First-principles data

## HfO2 (Pca21), Ti on Hf's site next to Y on Hf's site
HSE06 results
total magnetic moment in charge state 0: 1 Bohr magnetons
total magnetic moment in charge state -1: 0 Bohr magnetons
total magnetic moment in charge state -2: 1 Bohr magnetons
total magnetic moment in charge state -3: 2 Bohr magnetons